## non-crystalline InGaZnO₄ formed by cooling at 270 kelvin per picosecond, O atom (bonded to 1 In, 1 Ga and 1 Zn at 1.84 to 2.13 Å) (the higher in coupling of 2 such), non-defective cell, melt-quench realization 5
LAK on r²SCAN geometries results
remark: such values missed their lab check; a learned potential made the glass
¹⁷O quadrupolar coupling constant C_Q: 5.18 MHz